Calculated properties

Q: What does transition-state theory on PBE0-D3(BJ) with Lindemann falloff give for the gas-phase reaction SiH3N(CH3)2 → SiHN(CH3)2 + H2 (remark: the same calculation in ωB97M-V missed its lab check on main-group rates)?
A: The log₁₀ of the unimolecular rate constant k$_{uni}$ (s⁻¹) at 300 °C in 100 Pa of N$_{2}$ is -8.7.

Q: What does rev-vdW-DF2 give for an atomic F adlayer on the Si/Ti-terminated C54-TiSi$_{2}$(131) surface (a < b < c) (slab cell with a surface area of 1.11 nm²)?
A: The work function at a coverage of 0.9 per nm² is 4.88 eV, the average net Bader charge on each adsorbate at 0.9 nm^-2 is -0.65 e, the work function at a coverage of 3.6 per nm² is 5.86 eV, the average net Bader charge on each adsorbate at 3.6 nm^-2 is -0.68 e, the work function at a coverage of 5.4 per nm² is 6.07 eV and the average net Bader charge on each adsorbate at 5.4 nm^-2 is -0.73 e.

Task: estimate the transition-state theory on optB88-vdW//r2SCAN+rVV10 result for WF6 adsorbed on a full inhibitor layer of (dimethylamino)trimethylsilane (bound by SiMe3(NMe2) + H* → SiC3H9* + C2H7N; 2.8 per nm²) on a-SiO$_{2}$ slab with 4.1 surface OH per nm² (in-plane cell area 1.45 nm²) (remark: not checked against measurements; one patch of a glass that a learned potential made; the slab has a lower form; with estimated vibrations).
Answer: common logarithm of k$_{des}$ in s⁻¹ for the molecularly adsorbed species leaving intact at 250 °C 12.7

Q: What does LAK on r2SCAN geometries give for an O atom (bonded to 4 Ga; to 3 Ga without the defect; 2.60 Å from the defect) at interstitial H (charge -1; as H on metal; nearest metals Zn at 1.7 Å, Ga at 1.9 Å, Ga at 2.5 Å, Ga at 2.8 Å and Zn at 3.1 Å) in a-In–Ga–Zn–O with cation ratio In:Ga:Zn = 1:2:1 (remark: such values missed their lab check; a learned potential made the glass; usually not the lowest form at this charge; includes a lasting rearrangement of the glass)?
A: The nuclear quadrupole coupling constant C_Q of ¹⁷O is 4.30 MHz.

Q: What does r2SCAN+rVV10 give for a wurtzite-phase Al$_{0.67}$Sc$_{0.33}$N (0001) layer between two grounded Hf-terminated HfN (111) contacts (t = 8 cation layers, ordered zigzag chains of minority cations, HfN (B1) strained to film, monodomain, abrupt interfaces, layers numbered along +P) (remark: not checked against measurements)?
A: The plane-resolved DOS at E = E$_{F}$ in cation plane no. 7 is 0.0054 per eV per cation and the plane-resolved DOS at E = E$_{F}$ in cation plane no. 8 is 0.018 per eV per cation.

Q: What does PBEsol on r2SCAN geometries give for an Pd atom occupying an Ti site in amorphous Ti$_{42}$C$_{17}$N$_{41}$ (mean value over the sites sampled) (remark: not checked against measurements; a learned potential made the glass)?
A: The site-substitution energy against elemental bulk Pd and Ti is 4.09 eV.

Q: What does r2SCAN+rVV10 give for HfCp(NMe2)3 adsorbed on bare rutile SnO2(110) (molecular adsorbate, areal density 0.78 nm⁻²) (remark: not checked against measurements; partly dissociated, with a bond stretched by over 18%; electrons probably enter the slab's conduction band, so it's sensitive to the cell and method; a lower structure may have been missed; depends on the slab's thickness; at best metastable, as a reacted form is lower in r2SCAN+rVV10)?
A: The adsorption energy E$_{ads}$ (negative = exothermic) is -2.72 eV.

Q: What does rev-vdW-DF2 give for the reaction SiH2Cl2* → SiHCl2* + H* on Mo(321) (remark: not checked against measurements)?
A: The energy of reaction with all species adsorbed separately is -2.81 eV.